| Formula | Symmetry | System | Theory | Remark | Result |
|---|---|---|---|---|---|
| Ag3 O8 Pd1 Sc3 | C2/m, monoclinic | Hg_Ag (site 2 of 2), 1 of 6 replaced | r²SCAN | - | substitutional energy 0.40 eV |
| GdCuGe | P63/mmc | - | N12 | - | average DOS within approximately ±0.4 eV of the Fermi level 2.094 states/eV per atom; spin polarization near E_F -83.11 %; maximum site-projected spin moment 6.694 Bohr magnetons |
| silver tetraiodozincate | Pmn2_1, orthorhombic | - | GW (G0W0@r²SCAN) | - | calculated widest DOS gap near the Fermi level E_F 3.618 eV; calculated HOMO-LUMO gap 3.618 eV |
| Co1 Ir2 (001) surface | I4/mmm, tetragonal | film thickness 10.9 Å | GGA-PBEsol | - | magnetization M 0.42 μB/atom |
| manganese gallate | C2/m, monoclinic | - | HISS | not the ground state | CBM effective mass 0.32 m₀ |
| tetragonal yttrium niobate (001) surface | - | film thickness 10.9 Å | HSE | - | electron affinity 2.95 eV |
| Al3 La1 O12 Sr3 Ta1 | Amm2, orthorhombic | - | TM | - | average DOS within approximately ±0.4 eV of the Fermi level 0.419 states/eV per atom |
| Ge9 Si2 Sn3 | P1, triclinic | Si_Sn^{×} (site 1 of 3), 28 atoms per supercell | optPBE-vdW | - | calculated HOMO-LUMO gap 0.000 eV |
| Br2 Cl1 Tl3 (100) surface | Immm, orthorhombic | film thickness 11.5 Å | r²SCAN+rVV10 | - | IP 5.42 eV |
| Cd3ZnSeTe3 | Pm | neutral Se-on-Te antisite (next to 3 Cd and 1 Zn), 32-atom cell | HSE | - | calculated widest DOS gap near the Fermi level E_F 1.502 eV; calculated HOMO-LUMO gap 1.502 eV |
| CrTiHfN3 | Cm | - | GGA-PBEsol | - | a-axis lattice constant 10.04 Å; unit-cell edge length b 3.048 Å; lattice constant c 8.548 Å |
| Zr6AlAs2 | P-62m | - | GGA-PBEsol | - | average DOS within approximately ±0.2 eV of the Fermi level 0.366 states/eV per atom; Voigt–Reuss–Hill shear modulus 66.81 GPa; VRH Young's modulus 170.4 GPa; elastic stiffness c11 220.5 GPa; elastic stiffness c12 92.67 GPa; elastic stiffness c13 85.98 GPa |
| In3 Rb2 | I4/mmm, tetragonal | - | GGA-PBEsol | doubtful: the gap is so narrow that the bands may be crossed or inverted | calculated bandgap 0.07 eV |
| Al1 Si1 Ta1 | - | slab model of the (0001) surface, ≈11 Å thick, Al → Ge substitution at the outermost Al sites | MS0 | - | calculated bandgap 0.00 eV |
| Ba1 Fe1 N3 | P-1, triclinic | - | PBEsol+DMFT | - | largest long-lived d-shell local moment in the paramagnetic state 0.555 Bohr magnetons; highest instantaneous on-site magnetic moment of the d electrons 1.861 Bohr magnetons |
| C1 N1 O2 Sc4 | I4/mmm, tetragonal | - | vdW-DF-C09 | doubtful: it includes the strain energy of another functional's geometry | ΔE_f -2.59 eV per atom |
| Ni3 Ru5 (11-20) surface | P-6m2, hexagonal | film thickness 5.3 Å | HSE | - | WF 4.32 eV |
| SrPtCu4 | P-6m2 | Na substituting for Sr, 1 in 6 | GGA-PBEsol | - | a-axis lattice constant 5.161 Å; lattice constant c 4.078 Å; average bond length at the dopant site (18 nearest neighbors) 3.153 Å; atomic volume change ΔΩ/Ω_0 -1.244 % |
| Pb5 S2 Se1 Te2 (010) surface | C2/m, monoclinic | film thickness 6.5 Å | LDA | - | electron affinity 4.36 eV |
| Ba2 S3 Sr1 (10-10) surface | P-3m1, trigonal | film thickness 7.6 Å | HSE | - | average nearest-neighbour interatomic distance 2.942 Å; vertical distance between the film's topmost and bottommost nuclei 6.173 Å; minimum atomic pair distance r_min 2.796 Å |
| Hf1 Mn2 | P6_3/mmc, hexagonal | - | HSE | - | average DOS within approximately ±0.4 eV of the Fermi level 0.538 states/eV per atom; spin polarization near E_F -9.23 %; maximum site-projected spin moment 3.005 Bohr magnetons |
| Sc2Te3 | Fddd | (100) surface, 8.1 Å film | HSEsol | doubtful: it includes the strain energy of another functional's geometry | surface energy per unit area 0.74 J/m2 |
| full-Heusler Co2MnGa | - | Pt_Co, 1 of 16 replaced | GGA-PBEsol | - | substitutional energy -0.34 eV |
| IrNi4 | I4/m | (100) surface, 8.4 Å film | r²SCAN | doubtful | WF 4.76 eV |